DFT results

ScNb4Te8 (P63/mmc) was studied in r2SCAN+rVV10, where its average Bader charge of Sc equals 1.62 e, its average Bader charge of Nb equals 1.13 e and its average Bader charge of Te equals -0.77 e.